Formula	System	Method	Remark	ΔE_B(O 1s, initial state) with respect to the pristine-film O average [eV]	Initial-state O 1s core-level binding energy shift relative to the same atom in the defect-free structure [eV]
amorphous InGaZnO4 of low density (5.53 g/cm³)	O atom (bonded to 2 Ga and 1 Zn; 2.58 Å from the defect) at interstitial H (charge -1; as H on metal; nearest metals Zn at 1.7 Å, Zn at 1.9 Å, Zn at 2.1 Å, Ga at 2.7 Å and Zn at 2.7 Å)	r²SCAN	not checked against measurements; a learned potential made the glass; usually not the lowest form at this charge; without the cell's charged background, about 0.2 eV higher per unit of positive charge; with the core hole its sign may differ	-0.41	-0.41